Compound & Space group & Case & Functional & Remark & Result \\
\hline
Ba2LaO7Ti2 & #139 & neutral barium vacancy (V_{Ba}), supercell size: 24 atoms, reference: pure elements & WC & doubtful: it includes the strain energy of another functional's geometry & E_f 2.68 eV \\
PdPt6V & #123 & neutral vanadium-on-palladium antisite defect, 32 atoms/cell & PBEsol & doubtful & net spin magnetic moment per cell 0.278 Bohr magnetons; maximum site-projected spin moment 0.218 Bohr magnetons \\
N3Ti5V & #65 & sulfur substitutional on nitrogen (S_{N}) (site 4 of 4), 1/12 substitution & HSE06 & - & D(E) averaged from about 0.4 eV below to about 0.4 eV above EF 0.384 states/eV per atom \\
AsGa4N2P & #6 & neutral phosphorus vacancy (V_{P}), supercell size: 32 atoms, reference: pure elements & BEEF-vdW & doubtful: it includes the strain energy of another functional's geometry & E_f 0.26 eV \\
Cu8Ru3 & #12 & silver substitutional on ruthenium (Ag_{Ru}) (next to 11 Cu and 1 Ru), 1/9 substitution & HISS & - & D(E) averaged from about 0.4 eV below to about 0.4 eV above EF 0.421 states/eV per atom \\
ThP2S6 & P42/m & (101) surface, 11.3 Å film & HISS & - & computed band gap 3.41 eV \\
AcCsS2 & #166 & (11-20) surface plane, thickness t = 11.1 Å & PBEsol & - & ionization energy 3.97 eV \\
SiTaTi & #157 & neutral titanium-on-tantalum antisite defect (Ti_{Ta}), supercell size: 27 atoms, reference: pure elements & PBEsol & - & E_f -0.38 eV \\
Se3Sn2Sr & #164 & (10-10) surface plane, thickness t = 7.4 Å & PBEsol & - & γ_surf 0.51 J/m2 \\
Ta4W3 & #139 & neutral tungsten vacancy (V_{W}) (next to 8 Ta), 35 atoms/cell & PBEsol & - & D(E) averaged from about 0.4 eV below to about 0.4 eV above EF 0.831 states/eV per atom \\
GaIn2P3 & #25 & neutral indium-on-phosphorus antisite defect (In_{P}) (site 1 of 4), supercell size: 24 atoms, reference: pure elements & PET-OMat-S (machine-learned potential) & - & E_f 2.45 eV \\
Al3Ga5N4P4 & #160 & neutral oxygen interstitial defect (O_{i}), supercell size: 48 atoms, reference: pure elements & LDA & doubtful: it includes the strain energy of another functional's geometry & E_f -2.62 eV \\
Cr3Si-type PtV3 & - & chromium substitutional on platinum (Cr_{Pt}), 1/8 substitution & r2SCAN & - & a 4.771 Å; average of the 12 shortest interatomic distances from the doping site 2.610 Å; per-atom volume change ΔV/V0 -0.816 % \\
GaRhZr4 & #97 & - & PBEsol & - & ΔEf -0.53 eV atom⁻¹ \\
Al4GaN5 & #71 & - & r2SCAN & - & atomic volume 8.5 Å³/atom \\
RuB & Immm & Fe substituting for Ru, 12.5% Fe & HSE06 & - & D(E) averaged from about 0.4 eV below to about 0.4 eV above EF 0.241 states/eV per atom \\
FeNi3Pd & #2 & (001) surface plane, thickness t = 10.7 Å & r2SCAN & - & magnetic moment per atom 1.16 μB per atom \\
BaMg2MnSe4 & #63 & - & r2SCAN & - & a 4.124 Å; b-axis length 13.86 Å; lattice parameter c 13.90 Å \\
Cd2HgTe3 & #36 & (010) surface plane, thickness t = 11.9 Å & HSE12s & - & electron affinity χ 3.97 eV \\
Fe2La2O3S2 & #139 & (100) surface plane, thickness t = 3.9 Å & r2SCAN & - & maximum site-projected spin moment 3.397 Bohr magnetons \\
Hf2Se7Ta2Te & #6 & neutral selenium vacancy (V_{Se}) (site 3 of 7), supercell size: 24 atoms, reference: pure elements & HSE06+D3(BJ) & doubtful: it includes the strain energy of another functional's geometry & E_f 2.42 eV \\
C6NbZr5 & #12 & - & r2SCAN+SOC & - & D(E) averaged from about 0.4 eV below to about 0.4 eV above EF 0.183 states/eV per atom \\
half-Heusler PtSbYb & - & (110) surface plane, thickness t = 4.6 Å & PET-OMat-S (machine-learned potential) & - & γ_surf 1.04 J/m2 \\
Ag2Al2Y & #69 & - & r2SCAN & - & D(E) averaged from about 0.4 eV below to about 0.4 eV above EF 0.454 states/eV per atom \\